HSE06 predicts that B in place of Si at the interface of β-Si3N4 on Si(111) (1.95×10¹⁴ per cm²) (remark: another sort of site lies lower; a nearly equal site gives another shift; includes band bending; an idealized interface; this method failed its lab check) has a ΔV_dopant (electron energy, Si₃N₄ − Si) of 0.26 eV.
r²SCAN predicts that Bi substituting for Ge or Si at the SiO₂/Si₀.₅Ge₀.₅(001) interface (0.81×10¹⁴/cm²) (remark: includes band bending; an idealized interface; this method failed its lab check) has an upward shift of the SiO₂ band edges relative to those of Si₀.₅Ge₀.₅ caused by the dopant of -0.24 eV.
HSE06 gives substitutional Al at the SiO₂/Si(001) interface, Si site, dimer model (1.69×10¹⁴/cm²) (remark: includes band bending; an idealized interface; this method failed its lab check) a ΔV_dopant (electron energy, SiO₂ − Si) of 0.71 eV.
HSE06 gives Al in place of Si at the interface of SiO2 on 4H-SiC(0001) (1.74×10¹⁴ per cm²) (remark: includes band bending; an idealized interface; this method failed its lab check) an upward shift of the SiO₂ band edges relative to those of SiC caused by the dopant of 0.33 eV.
r²SCAN predicts that antimony impurity on the Si site at a rough Si(001)/SiO₂ interface (1.69×10¹⁴/cm²) (remark: includes band bending; an idealized interface; this method failed its lab check) has a ΔV_dopant (electron energy, SiO₂ − Si) of -0.52 eV.
HSE06 gives In in place of Si at the interface of SiO2 on Si(001), model with a dimer (1.69×10¹⁴ per cm²) (remark: a nearly equal site gives another shift; includes band bending; an idealized interface; this method failed its lab check) a ΔV_dopant (electron energy, SiO₂ − Si) of 0.25 eV.
r²SCAN gives the GeO₂/Ge(001) heterojunction with In replacing an interfacial Ge atom (0.78×10¹⁴/cm²) (remark: a nearly equal site gives another shift; includes band bending; an idealized interface; this method failed its lab check) a ΔV_dopant (electron energy, GeO₂ − Ge) of 0.15 eV.
r²SCAN gives B replacing Si at the interface between Si(111) and SiO₂, abrupt interface structure (0.49×10¹⁴/cm²) (remark: includes band bending; an idealized interface; this method failed its lab check) a ΔV_dopant (electron energy, SiO₂ − Si) of 0.15 eV.